DFT results

crystal & space group & system & method & bulk modulus [GPa] & experiment \\
\hline
Sn2Si & P3m1 & - & GGA-PBEsol & 48 & - \\
tetragonal sodium lanthanum titanate & P4/mmm & - & GGA-PBEsol & 192 & - \\
orthorhombic GeSiO$_{4}$ & Cmmm & - & MACE-MPA-0 (machine-learned potential) & 246 & - \\
tetragonal Hf$_{5}$Zr$_{2}$C$_{7}$ & I4/mmm & - & PET-OMAD-S (machine-learned potential) & 223 & - \\
hexagonal HfMoN$_{2}$ & P$\bar{6}$m2 & - & WC & 258 & - \\
bcc Fe & Im-3m & - & GGA-PBE & 191 & bulk modulus 169.8 GPa (bcc) \\
hexagonal Au$_{3}$InGa$_{2}$C$_{3}$ & P$\bar{6}$2m & - & PET-MAD-S 1.6 (machine-learned potential) & 121 & - \\
Sb4PO4I & C2/m & - & MACE-MPA-0 (machine-learned potential) & 29 & - \\
tetragonal Al$_{3}$As$_{2}$Sb & I$\bar{4}$m2 & lattice fixed to that of Ga$_{3}$As$_{2}$Sb & GGA-PBEsol & 69 & - \\
monoclinic Hf$_{2}$ZrTi$_{3}$N$_{6}$ & Cm & - & MACE-MPA-0 (machine-learned potential) & 259 & - \\
trigonal Pb$_{3}$Ge$_{2}$Sn & P3m1 & - & PET-OMAD-S (machine-learned potential) & 37 & - \\
trigonal InAl$_{2}$Bi$_{3}$ & P3m1 & - & PET-MAD-S 1.6 (machine-learned potential) & 42 & - \\